Task: estimate the r²SCAN+D3(BJ) result for neutral Zn$_{i}$ in Sb3 Sr1 Zn3 in R$\bar{3}$ (28-atom cell).
Answer: density of states within about 0.4 eV of the Fermi level 0.219 states/eV per atom

Task: estimate the hybrid DFT (HSE06) result for I$_{Te}$ (next to 4 Zn) in Mg2 Se3 Te3 Zn4 in Cm (1 in 9) (remark: doubtful).
Answer: substitution energy 1.66 eV

Q: What does DFT (r2SCAN) give for Sn2 Ti1 in Fddd?
A: The lattice constant a is 5.713 Å, the lattice constant b is 9.760 Å and the lattice constant c is 19.28 Å.

Task: estimate the hybrid DFT (HSE06) result for Ca3 Pt1 Sr1 in Pm$\bar{3}$m.
Answer: bulk modulus 28 GPa